Q: What does DFT (PBE) give for AuSb3 in P4/mmm (on the lattice of AuBi3) (remark: doubtful)?
A: The density of states within about 0.2 eV of the Fermi energy is 0.523 states/eV per atom and the mean magnitude of the group velocity on the Fermi surface is 9.640 10⁵ m/s.

Task: estimate the DFT (PBEsol) result for CrNiSe$_{2}$ (chromium nickel selenide) in P-3m1, no. 164.
Answer: density of states within about 0.2 eV of the Fermi energy 0.631 states/eV per atom, spin polarization around the Fermi energy 52.90 % and maximum local spin moment 2.589 μB